First-principles data

gas-phase dissociative ionization e⁻ + GeHEt3 → GeEt3⁺ + H + 2 e⁻ by ωB97M-V//ωB97X-D3(BJ) (remark: not checked against measurements) => thermochemical threshold energy at 0 K 9.62 eV
gas-phase dissociative ionization e⁻ + SbH2(OMe) → SbH2 + OCH3⁺ (rearranged) + 2 e⁻ by ωB97M-V//ωB97X-D3(BJ) (remark: not checked against measurements) => thermochemical threshold energy at 0 K 9.83 eV
the gas-phase dissociative ionization e⁻ + PdOCl → PdO + Cl⁺ + 2 e⁻ by CCSD(T)//ωB97X-D3(BJ) (remark: not checked against measurements) => thermochemical threshold energy at 0 K 16.02 eV
the gas-phase dissociative electron attachment e⁻ + AlMe2(OSiMe3) → AlMe2 + OSiMe3⁻ by PBE0-D3(BJ)//ωB97X-D3(BJ) (remark: not checked against measurements) => thermochemical threshold energy at 0 K 2.86 eV